First-principles data

crystal; symmetry; case; functional; calculated band gap [eV]
B56 C1 Mg8; Pmm2; nonmagnetic calculation; r2SCAN; 1.09
Sn1 Te3 Tl2; Pnma; -; HSE06; 0.79